{"formula": "NbMo", "sg": "Fd-3m", "xc": "GGA-PBEsol", "cell volume per atom [Å^3/atom]": 16.3}